Computed values

r2SCAN-D4/SMD//B3LYP-D4 run on wet-chemical oxidation of the Ge-Ge bond in a Ge(GeH3)2(OH)-GeH3 cluster representing germanium by aqueous PAA (peracetic acid), 3 further explicit waters, etchant at 1 mol/L, one-step oxidation (remark: this method missed its lab check; the change with temperature is unreliable; another saddle is lower in this method; ωB97M-V's barriers for Ge and SiGe are far above those from measured etch rates) finished: log10 of the per-bond transition state theory rate in s⁻¹ at 80 °C in 1 M etchant = -0.5
ωB97M-V/C-PCM//B3LYP-D4 run on Si–N bond cleavage by aqueous HF2⁻ in the silicon nitride cluster model Si(NH2)3-NH2, 6 further explicit waters, etchant at 1 mol/L, associative path (remark: this method missed its lab check; the change with temperature is unreliable; ωB97M-V's Si-N barriers are far below those from measured etch rates) finished: log10 of the per-bond transition state theory rate in s⁻¹ at 80 °C in 1 M etchant = 5.4
r2SCAN-D4/SMD//B3LYP-D4 run on aqueous-phase reaction in which the HO2⁻ anion oxidizes the Si-H bond of a Si(SiH3)3-H cluster used to model silicon, 4 further explicit waters, etchant at 1 mol/L, multistep oxidation (remark: this method missed its lab check; the change with temperature is unreliable) finished: log10 of the per-bond transition state theory rate in s⁻¹ at 80 °C in 1 M etchant = 3.9
LC-ωPBE-D3(BJ)/SMD//B3LYP-D4 run on water attack on the Si-O bond of Si(CH2CH2CF3)(OH)2-OSiH3 that cleaves it with H3PO4 assistance, in aqueous solution (cluster model of a low-k dielectric or silane monolayer), 3 further explicit waters, etchant at 1 mol/L, associative path (remark: this method missed its lab check; the change with temperature is unreliable) finished: log10 of the per-bond transition state theory rate in s⁻¹ at 80 °C in 1 M etchant = -3.2, log10 of the per-bond transition state theory rate in s⁻¹ at 160 °C in 1 M etchant = -2.6
LC-ωPBE-D3(BJ)/SMD//B3LYP-D4 run on the aqueous cleavage of the Si-H bond of SiH2(OH)-H by HF, 3 further explicit waters, etchant at 1 mol/L, associative path (remark: this method missed its lab check; the change with temperature is unreliable) finished: log10 of the per-bond transition state theory rate in s⁻¹ at 80 °C in 1 M etchant = 2.0
LC-ωPBE-D3(BJ)/SMD//B3LYP-D4 run on Ge–Ge bond rupture on OH⁻ attack in aqueous medium (germanium represented by the cluster GeH2(GeH3)–GeH3), 4 further explicit waters, etchant at 1 mol/L, direct path with no adduct (remark: this method missed its lab check; the change with temperature is unreliable; ωB97M-V's barriers for Ge and SiGe are far above those from measured etch rates) finished: log10 of the per-bond transition state theory rate in s⁻¹ at 80 °C in 1 M etchant = -5.9
LC-ωPBE-D3(BJ)/SMD//B3LYP-D4 run on aqueous-phase Si–Br bond breaking induced by the HF2⁻ ion in Si(SiH3)3–Br (model cluster for halogen-etched silicon), no further explicit waters, etchant at 1 mol/L, associative path (remark: this method missed its lab check; the change with temperature is unreliable; rough, as its top isn't a saddle; with so few waters the barrier may be far off) finished: log10 of the per-bond transition state theory rate in s⁻¹ at 80 °C in 1 M etchant = 7.4
PBE0-D3(BJ)/SMD//B3LYP-D4 run on aqueous oxidation of the Si-Si bond of Si(NH2)3-SiH3 (a cluster model of silicon-rich nitride) by HO2⁻, 3 further explicit waters, etchant at 1 mol/L, multistep oxidation (remark: this method missed its lab check; the change with temperature is unreliable) finished: log10 of the per-bond transition state theory rate in s⁻¹ at 80 °C in 1 M etchant = 5.1
PBE0-D3(BJ)/SMD//B3LYP-D4 run on reaction of HF with TaO(OH)2–OTaO(OH)2 (model compound for Ta2O5) that cleaves the Ta–O linkage in aqueous solution, 3 further explicit waters, etchant at 1 mol/L, a path on which the metal first binds the new group (remark: this method missed its lab check; the change with temperature is unreliable; the metal has fewer neighbors than in many solids, so may react far more easily than its film; the metal may hold too few waters; ωB97M-V's barriers on metals are below measured ones; forms with a further bridge, which can be much lower, were left out) finished: log10 of the per-bond transition state theory rate in s⁻¹ at 80 °C in 1 M etchant = 2.8
PBE0-D3(BJ)/SMD//B3LYP-D4 run on reaction of HCl with Cd(OH)(H2O)2–TeH (model compound for CdTe) that cleaves the Cd–Te linkage in aqueous solution, 3 further explicit waters, etchant at 1 mol/L, its parts already together, a path on which the metal first binds the new group (remark: this method missed its lab check; the change with temperature is unreliable; the metal has fewer neighbors than in many solids, so may react far more easily than its film; the metal may hold too few waters; ωB97M-V's barriers on metals are below measured ones) finished: log10 of the per-bond transition state theory rate in s⁻¹ at 80 °C with 1 M preformed etchant complex = 3.1
PBE0-D3(BJ)/SMD//B3LYP-D4 run on Si-O bond scission in Si(CH3)(OH)2-OSi(OH)3 (low-k SiCOH cluster model) by aqueous OH⁻ in the presence of N(CH3)4⁺, 3 further explicit waters, etchant at 1 mol/L, its parts already together, associative path (remark: this method missed its lab check; the change with temperature is unreliable) finished: log10 of the per-bond transition state theory rate in s⁻¹ at 80 °C with 1 M preformed etchant complex = 1.4
LC-ωPBE-D3(BJ)/SMD//B3LYP-D4 run on HF-induced cleavage of the Sn-O bond in the Sn(OH)3-OGa(OH)2(H2O) cluster model of an In, Ga, Zn or Sn oxide (e.g. IGZO or ITO), in aqueous solution, 3 further explicit waters, etchant at 1 mol/L, a path on which the metal first binds the new group (remark: this method missed its lab check; the change with temperature is unreliable; the metal has fewer neighbors than in many solids, so may react far more easily than its film; the metal may hold too few waters; ωB97M-V's barriers on metals are below measured ones; forms with a further bridge, which can be much lower, were left out) finished: log10 of the per-bond transition state theory rate in s⁻¹ at 80 °C in 1 M etchant = 5.4
LC-ωPBE-D3(BJ)/SMD//B3LYP-D4 run on low-k OSG Si-O scission by F⁻(aq) with NH4⁺(aq) (cluster model Si(CH3)(OH)2-OSi(OH)3), 3 further explicit waters, etchant at 1 mol/L, its parts already together, associative path (remark: this method missed its lab check; the change with temperature is unreliable) finished: log10 of the per-bond transition state theory rate in s⁻¹ at 80 °C with 1 M preformed etchant complex = 1.2
PBE0-D3(BJ)/SMD//B3LYP-D4 run on acid hydrolysis of the Si-H bond of SiH2(GeH3)-H (a cluster model of SiGe) with H3O⁺ in aqueous solution, 3 further explicit waters, etchant at 1 mol/L, direct path with no adduct (remark: this method missed its lab check; the change with temperature is unreliable; probably too high, as the hydronium must stay beside the bond) finished: log10 of the per-bond transition state theory rate in s⁻¹ at 80 °C in 1 M etchant = -7.2, log10 of the per-bond transition state theory rate in s⁻¹ at 160 °C in 1 M etchant = -5.1
PBE0-D3(BJ)/SMD//B3LYP-D4 run on cleavage of the Si–C bond in Si(OH)2F-CH3, a molecular model of low-k organosilicate glass, by aqueous H3PO4, 3 further explicit waters, etchant at 1 mol/L, associative path (remark: this method missed its lab check; the change with temperature is unreliable) finished: log10 of the per-bond transition state theory rate in s⁻¹ at 80 °C in 1 M etchant = -12.5, log10 of the per-bond transition state theory rate in s⁻¹ at 160 °C in 1 M etchant = -9.9
LC-ωPBE-D3(BJ)/SMD//B3LYP-D4 run on aqueous cleavage of the Zn-O bond of Zn(OH)(H2O)2-OZn(OH)(H2O)2 (a cluster model of an oxide of In, Ga, Zn or Sn, such as IGZO or ITO) by acid hydrolysis with H3O⁺, 3 further explicit waters, etchant at 1 mol/L, hydrolysis (remark: this method missed its lab check; the change with temperature is unreliable; the metal has fewer neighbors than in many solids, so may react far more easily than its film; the metal may hold too few waters; ωB97M-V's barriers on metals are below measured ones; forms with a further bridge, which can be much lower, were left out) finished: log10 of the per-bond transition state theory rate in s⁻¹ at 80 °C in 1 M etchant = 7.1, log10 of the per-bond transition state theory rate in s⁻¹ at 160 °C in 1 M etchant = 8.2
r2SCAN-D4/SMD//B3LYP-D4 run on cleavage of the Ge-N bond by aqueous F⁻ in the GeF3-NH2 cluster model of an oxidized Ge nitride surface, 3 further explicit waters, etchant at 1 mol/L, associative path (remark: this method missed its lab check; the change with temperature is unreliable) finished: log10 of the per-bond transition state theory rate in s⁻¹ at 80 °C in 1 M etchant = 1.9
LC-ωPBE-D3(BJ)/SMD//B3LYP-D4 run on aqueous reaction of water with the WO3 model cluster WO2(OH)-OWO2OH that breaks the W–O bond, no further explicit waters, etchant at 1 mol/L, hydrolysis (remark: this method missed its lab check; the change with temperature is unreliable; the metal has fewer neighbors than in many solids, so may react far more easily than its film; the metal may hold too few waters; ωB97M-V's barriers on metals are below measured ones; forms with a further bridge, which can be much lower, were left out) finished: lg(k/s⁻¹) per bond from Eyring theory in pure H2O at 80 °C = 7.9, lg(k/s⁻¹) per bond from Eyring theory in pure H2O at 160 °C = 7.8
ωB97M-V/SMD//B3LYP-D4 run on wet-etch step in which aqueous H2O2 breaks the Zr-O bond of the ZrO2 cluster model Zr(OH)3-OZr(OH)3 while keeping its own O-O bond, 3 further explicit waters, etchant at 1 mol/L, a path on which the metal first binds the new group (remark: this method missed its lab check; the metal has fewer neighbors than in many solids, so may react far more easily than its film; the metal may hold too few waters; ωB97M-V's barriers on metals are below measured ones; forms with a further bridge, which can be much lower, were left out) finished: log10 of the per-bond transition state theory rate in s⁻¹ at 25 °C in 1 M etchant = 3.4
LC-ωPBE-D3(BJ)/SMD//B3LYP-D4 run on hydrolytic cleavage of the silicon–nitrogen bond of the SiCN model compound Si(OH)3-N(CH3)SiH3 by H3O⁺ in aqueous acid, 3 further explicit waters, etchant at 1 mol/L, associative path (remark: this method missed its lab check; the change with temperature is unreliable; ωB97M-V's Si-N barriers are far below those from measured etch rates) finished: log10 of the per-bond transition state theory rate in s⁻¹ at 80 °C in 1 M etchant = 5.9, log10 of the per-bond transition state theory rate in s⁻¹ at 160 °C in 1 M etchant = 5.4
PBE0-D3(BJ)/SMD//B3LYP-D4 run on wet-etch step in which aqueous OH⁻ breaks the Si-H bond of the silicon model cluster SiH(SiH3)2-H, 2 further explicit waters, etchant at 1 mol/L, associative path (remark: this method missed its lab check; the change with temperature is unreliable; rough, as its top isn't a saddle) finished: log10 of the per-bond transition state theory rate in s⁻¹ at 80 °C in 1 M etchant = 4.1
ωB97M-V/C-PCM//B3LYP-D4 run on the aqueous oxidation of the Ge-Si bond of GeH2(SiH3)-SiH3 (a cluster model of SiGe) by H2O2, 4 further explicit waters, etchant at 1 mol/L, multistep oxidation (remark: this method missed its lab check; the change with temperature is unreliable; ωB97M-V's barriers for Ge and SiGe are far above those from measured etch rates) finished: log10 of the per-bond transition state theory rate in s⁻¹ at 80 °C in 1 M etchant = -8.0
PBE0-D3(BJ)/SMD//B3LYP-D4 run on reaction of HF with Ti(OH)F2–OTi(OH)3 (model compound for TiO2) that cleaves the Ti–O linkage in aqueous solution, 3 further explicit waters, etchant at 1 mol/L, a path on which the metal first binds the new group (remark: this method missed its lab check; the change with temperature is unreliable; rough, as its top isn't a saddle; the metal has fewer neighbors than in many solids, so may react far more easily than its film; the metal may hold too few waters; ωB97M-V's barriers on metals are below measured ones; forms with a further bridge, which can be much lower, were left out) finished: log10 of the per-bond transition state theory rate in s⁻¹ at 80 °C in 1 M etchant = 3.7
PBE0-D3(BJ)/SMD//B3LYP-D4 run on oxidation of the Si-Si bond in the silicon cluster model Si(SiH3)3-SiH3 by H2SO5 in aqueous solution, 3 further explicit waters, etchant at 1 mol/L, its parts already together, one-step oxidation (remark: this method missed its lab check; the change with temperature is unreliable; another saddle is lower in this method) finished: log10 of the per-bond transition state theory rate in s⁻¹ at 80 °C with 1 M preformed etchant complex = -6.3, log10 of the per-bond transition state theory rate in s⁻¹ at 130 °C with 1 M preformed etchant complex = -5.1